Simulation summary

Within harmonic transition-state theory on r2SCAN+rVV10//rev-vdW-DF2, N(CH3)2 ligand dissociation on Al/Ni-terminated NiAl(110) (Al(N(CH3)2)Cl* → AlCl* + N(CH3)2*) (remark: the same calculation in rev-vdW-DF2 missed its lab check on barriers) is found to have a log10 of the forward rate constant in s⁻¹ (200 °C) of 1.6, a log10 of the forward rate constant in s⁻¹ (300 °C) of 3.6, a log10 of the forward rate constant in s⁻¹ (400 °C) of 5.1 and a log10 of the backward rate constant in s⁻¹ (300 °C, per site at unit coverages) of 11.4.
Within harmonic transition-state theory on RPBE//rev-vdW-DF2, W(OH)F4* → WOF4* + H* on the Si-terminated tetragonal WSi2(112) surface is found to have a log10 of the forward rate constant in s⁻¹ (200 °C) of 0.6, a log10 of the forward rate constant in s⁻¹ (300 °C) of 2.9 and a log10 of the forward rate constant in s⁻¹ (400 °C) of 4.5.
the bond scission of adsorbed CH2CN that gives CHCN* and H* on molybdenum (110) was studied in harmonic transition-state theory on rev-vdW-DF2 (remark: this method missed its lab check on barriers), where its log10 of the forward rate constant in s⁻¹ (200 °C) equals 7.3, its log10 of the forward rate constant in s⁻¹ (300 °C) equals 8.3, its log10 of the forward rate constant in s⁻¹ (400 °C) equals 9.0 and its log10 of the backward rate constant in s⁻¹ (300 °C, per site at unit coverages) equals 4.7.
the reaction TiCpCl2* → TiCpCl* + Cl* on Al-terminated Al3Ti(110) was studied in harmonic transition-state theory on rev-vdW-DF2 (remark: this method missed its lab check on barriers), where its log10 of the forward rate constant in s⁻¹ (200 °C) equals 9.8, its log10 of the forward rate constant in s⁻¹ (300 °C) equals 10.3, its log10 of the forward rate constant in s⁻¹ (400 °C) equals 10.7 and its log10 of the backward rate constant in s⁻¹ (300 °C, per site at unit coverages) equals 11.5.
Within harmonic transition-state theory on rev-vdW-DF2, the Langmuir–Hinshelwood step cyclo[CCHCH(O)CHCH](a) + O(a) → cyclo[CCCH(O)CHCH](a) + OH(a) over Ir(211) (remark: this method missed its lab check on barriers) is found to have a log10 of the forward rate constant in s⁻¹ (200 °C, per site at unit coverages) of -1.3, a log10 of the forward rate constant in s⁻¹ (300 °C, per site at unit coverages) of 1.2, a log10 of the forward rate constant in s⁻¹ (400 °C, per site at unit coverages) of 3.0 and a log10 of the backward rate constant in s⁻¹ (300 °C, per site at unit coverages) of 0.7.
the reaction CHCHCCCH* → CHCCCH* + CH* on Si-terminated IrSi(011) (axes b < a < c) was studied in harmonic transition-state theory on RPBE//rev-vdW-DF2, where its log10 of the forward rate constant in s⁻¹ (200 °C) equals -6.6, its log10 of the forward rate constant in s⁻¹ (300 °C) equals -3.2, its log10 of the forward rate constant in s⁻¹ (400 °C) equals -0.8 and its log10 of the backward rate constant in s⁻¹ (300 °C, per site at unit coverages) equals 10.0.
cleavage of hydrogen from surface-bound AlH3, with AlH2 and H both staying adsorbed, on RuAl(100) terminated by aluminum was studied in harmonic transition-state theory on optB88-vdW//rev-vdW-DF2 (remark: the same calculation in rev-vdW-DF2 missed its lab check on barriers), where its log10 of the forward rate constant in s⁻¹ (200 °C) equals 4.8, its log10 of the forward rate constant in s⁻¹ (300 °C) equals 6.3, its log10 of the forward rate constant in s⁻¹ (400 °C) equals 7.3, its log10 of the backward rate constant in s⁻¹ (300 °C, per site at unit coverages) equals 8.8 and its log10 of the reaction probability per collision from the gas (300 °C) equals 0.0.
Within harmonic transition-state theory on rev-vdW-DF2, the reaction Ru(CH2CHCHCH2)(PhEt)* → Ru(CH2CHCHCH2)* + PhEt* on Ru(0001) precovered with 7.5 NH per nm² (1.59 nm² cell, PhEt: ethylbenzene) (remark: this method missed its lab check on clean surfaces' barriers; the saddle is mainly another motion than the bond's breaking; may be too fast, as any rise to the separated fragments isn't counted) is found to have a log10 of the forward rate constant in s⁻¹ (200 °C) of 9.0, a log10 of the forward rate constant in s⁻¹ (300 °C) of 9.8, a log10 of the forward rate constant in s⁻¹ (400 °C) of 10.3 and a log10 of the reaction probability per collision from the gas (300 °C, if the layer doesn't block it) of -0.3.
the reaction Rh(C2H4)2(Cp)* → Rh(cyclo[CCHCHCHCH])(C2H4)2* + H* on Rh(111) precovered with 3.8 NH per nm² (1.57 nm² cell) was studied in harmonic transition-state theory on optB88-vdW//rev-vdW-DF2 (remark: the same calculation in rev-vdW-DF2 missed its lab check on clean surfaces' barriers; may be too fast, as any rise to the separated fragments isn't counted), where its log10 of the forward rate constant in s⁻¹ (200 °C) equals 7.3, its log10 of the forward rate constant in s⁻¹ (300 °C) equals 8.3 and its log10 of the forward rate constant in s⁻¹ (400 °C) equals 9.0.
cleavage of hydrogen from surface-bound SiH3CH3, with SiH2CH3 and H both staying adsorbed, on CoSi2(111) terminated by silicon was studied in harmonic transition-state theory on optB88-vdW//rev-vdW-DF2 (remark: the same calculation in rev-vdW-DF2 missed its lab check on barriers), where its log10 of the forward rate constant in s⁻¹ (200 °C) equals 6.9, its log10 of the forward rate constant in s⁻¹ (300 °C) equals 7.8, its log10 of the forward rate constant in s⁻¹ (400 °C) equals 8.3, its log10 of the backward rate constant in s⁻¹ (300 °C, per site at unit coverages) equals 2.0 and its log10 of the reaction probability per collision from the gas (300 °C) equals -4.2.
the MoSi2(110) surface step Si2H6(a) → SiH3SiH2(a) + H(a) (tetragonal phase, Mo/Si-terminated) was studied in harmonic transition-state theory on optB88-vdW//rev-vdW-DF2 (remark: the same calculation in rev-vdW-DF2 missed its lab check on barriers; an adsorbate has partly split; it probably has a faster way to split), where its log10 of the forward rate constant in s⁻¹ (200 °C) equals 5.2, its log10 of the forward rate constant in s⁻¹ (300 °C) equals 6.6, its log10 of the forward rate constant in s⁻¹ (400 °C) equals 7.6 and its log10 of the backward rate constant in s⁻¹ (300 °C, per site at unit coverages) equals 3.8.
the reaction Ta(NH2)(HF)F2* → Ta(NH2)F2* + HF* on N-terminated ε-TaN(10-11) was studied in harmonic transition-state theory on RPBE//rev-vdW-DF2 (remark: a reactant or product has no intact minimum), where its log10 of the forward rate constant in s⁻¹ (200 °C) equals 13.0, its log10 of the forward rate constant in s⁻¹ (300 °C) equals 13.1 and its log10 of the forward rate constant in s⁻¹ (400 °C) equals 13.1.
Within harmonic transition-state theory on optB88-vdW//rev-vdW-DF2, cleavage of hydrogen from surface-bound CH2OH, with CHOH and H both staying adsorbed, on Mo3Si(110) terminated by silicon (remark: the same calculation in rev-vdW-DF2 missed its lab check on barriers) is found to have a log10 of the forward rate constant in s⁻¹ (200 °C) of 3.9, a log10 of the forward rate constant in s⁻¹ (300 °C) of 5.5, a log10 of the forward rate constant in s⁻¹ (400 °C) of 6.7 and a log10 of the backward rate constant in s⁻¹ (300 °C, per site at unit coverages) of 10.3.
Within harmonic transition-state theory on r2SCAN+rVV10//rev-vdW-DF2, the reaction CH2* → CH* + H* on Ru/Si-terminated CsCl-type RuSi(110) (remark: the same calculation in rev-vdW-DF2 missed its lab check on barriers) is found to have a log10 of the forward rate constant in s⁻¹ (200 °C) of 10.6, a log10 of the forward rate constant in s⁻¹ (300 °C) of 11.0, a log10 of the forward rate constant in s⁻¹ (400 °C) of 11.3 and a log10 of the backward rate constant in s⁻¹ (300 °C, per site at unit coverages) of 11.1.
the reaction SiN(C(CH3)(NCH(CH3)2))(CH(CH3)2)* → iPr-amd* + Si* on Co/Si-terminated CoSi(100) (iPr-amd: N,N'-diisopropylacetamidinate) was studied in harmonic transition-state theory on RPBE//rev-vdW-DF2 (remark: no saddle, as the path falls straight to the products), where its log10 of the forward rate constant in s⁻¹ (200 °C) equals 6.9, its log10 of the forward rate constant in s⁻¹ (300 °C) equals 7.8, its log10 of the forward rate constant in s⁻¹ (400 °C) equals 8.4 and its log10 of the backward rate constant in s⁻¹ (300 °C, per site at unit coverages) equals 4.7.
Within harmonic transition-state theory on r2SCAN+rVV10//rev-vdW-DF2, adsorbed HF + adsorbed O → adsorbed OH + adsorbed F over W(110) (remark: the same calculation in rev-vdW-DF2 missed its lab check on barriers) is found to have a log10 of the forward rate constant in s⁻¹ (200 °C, per site at unit coverages) of 11.9, a log10 of the forward rate constant in s⁻¹ (300 °C, per site at unit coverages) of 11.8, a log10 of the forward rate constant in s⁻¹ (400 °C, per site at unit coverages) of 11.7 and a log10 of the backward rate constant in s⁻¹ (300 °C, per site at unit coverages) of 9.8.
Within harmonic transition-state theory on RPBE//rev-vdW-DF2, the reaction Cu(dmap)2* + H* → Cu(dmap)* + Hdmap* on Cu(111) (Hdmap: 1-dimethylamino-2-propanol, dmap: 1-dimethylamino-2-propoxide) (remark: the saddle is only one stage's, and another may be higher; DFT didn't follow the whole path) is found to have a log10 of the forward rate constant in s⁻¹ (200 °C, per site at unit coverages) of 4.8, a log10 of the forward rate constant in s⁻¹ (300 °C, per site at unit coverages) of 6.3, a log10 of the forward rate constant in s⁻¹ (400 °C, per site at unit coverages) of 7.4 and a log10 of the backward rate constant in s⁻¹ (300 °C, per site at unit coverages) of 4.3.
Within harmonic transition-state theory on r2SCAN+rVV10//rev-vdW-DF2, Cl loss from SiH2Cl* to give SiH2* and Cl* on Si-terminated C49-TiSi2(021) (a axis shortest, b axis longest) (remark: the same calculation in rev-vdW-DF2 missed its lab check on barriers) is found to have a log10 of the forward rate constant in s⁻¹ (200 °C) of 5.8, a log10 of the forward rate constant in s⁻¹ (300 °C) of 6.9, a log10 of the forward rate constant in s⁻¹ (400 °C) of 7.7 and a log10 of the backward rate constant in s⁻¹ (300 °C, per site at unit coverages) of 3.3.